crystal  symmetry  functional  remark  electron effective mass [m_e]
rhombohedral Al4 As1 P1 Sb2  R3m, no. 160  LDA  -  0.17
monoclinic Hg1 Pb2 S2 Se1  C2/c, no. 15  HSE06  doubtful  0.25
Ca4ZnO5  I4  PBEsol+U  -  0.39
ZnPb3S3Se  R3m  r2SCAN  -  0.27
tetragonal ordered Sr0.5Ca0.5Te3  P-4, no. 81  r2SCAN+SOC  -  0.35
Cd2GeTe4  I-4  optB88-vdW  doubtful: the gap is so narrow that the bands may be inverted  0.05
KNaAsH  P3m1  AK13  -  0.70
tetragonal As5 B1 Ga4  I-4m2, no. 119  AM05  -  0.07
tetragonal Br2 Cs1 F4 Ge1 Rb1  I-4m2, no. 119  PBEsol  -  0.64
rhombohedral As6 B7 N1  R3, no. 146  r2SCAN+D3(BJ)-ATM  -  0.30
tetragonal Al1 B1 Cu2 Se4  I-4, no. 82  LDA  -  0.14
orthorhombic Al4 As4 B1 Sb1  Imm2, no. 44  PBEsol  -  0.23
tetragonal Au1 I2 K3  I4/mmm, no. 139  r2SCAN-L  -  0.67
rhombohedral yttrium orthoaluminate  R-3, no. 148  r2SCAN  -  2.08
rhombohedral Mg1 Pb4 Se5  R-3m, no. 166  HSE06  -  0.23
orthorhombic Cd2 Mg1 S1 Se2  Immm, no. 71  HSE06  doubtful  0.23
orthorhombic Pb2 S2 Se2 Ti1  Fmm2, no. 42  HSE06  -  0.29
orthorhombic ordered PbS0.75Se0.25  Pmmn, no. 59  LDA  -  0.35
rhombohedral Pb3 S1 Te3 Zn1  R3m, no. 160  r2SCAN  -  1.02
Ag2PbSnCl6  R3  LDA (VWN)  -  0.95
tetragonal Ca1 Ge1 S4 Zn1  I-4, no. 82  PBEsol  -  0.49
orthorhombic ordered AlP0.8As0.2  Imm2, no. 44  r2SCAN  doubtful  0.32
cubic I1 Li6 O5 Sb1  F-43m, no. 216  LDA  -  0.47
tetragonal As4 Be1 Si2 Zn1  I-4, no. 82  LDA  doubtful  0.30